Simulation summary

Within DFT (r2SCAN), Y on Al₂O₃ (remark: a learned potential made the glass; this method failed a lab check: effective work function on HfO₂) is found to have a Φm,eff of 3.474 eV.
Within DFT (r2SCAN), crystalline Pt₃Ir on ZrO₂, interfacial oxygen 2 nm⁻² (remark: a learned potential made the glass; this method failed its lab check) is found to have a Φm,eff of 5.401 eV.
Within DFT (r2SCAN), largely disordered LaW on HfSiO₄, interfacial oxygen 4.5 nm⁻² (remark: a learned potential made the glass; this method failed its lab check) is found to have a Φm,eff of 3.614 eV.
Within DFT (r2SCAN), crystalline Ti3ZrC4 on amorphous Al2O3 with 7 O/nm² between them (remark: a learned potential made the glass; this method failed its lab check) is found to have a Φm,eff of 4.294 eV.
Within DFT (r2SCAN), Re₃Mn on Al₂O₃ (remark: a learned potential made the glass; this method failed a lab check: effective work function on HfO₂) is found to have a Φm,eff of 4.201 eV.
Within DFT (r2SCAN), Pt₃Ir on HfSiO₄ (remark: a learned potential made the glass; this method failed a lab check: effective work function on HfO₂) is found to have a Φm,eff of 5.366 eV.
Within DFT (r2SCAN), crystalline Y on HfO₂, interfacial oxygen 7 nm⁻² (remark: a learned potential made the glass; this method failed its lab check) is found to have a Φm,eff of 3.232 eV.
CuIr on ZrO₂ was studied in DFT (r2SCAN) (remark: a learned potential made the glass; this method failed a lab check: effective work function on HfO₂), where its Φm,eff equals 4.297 eV.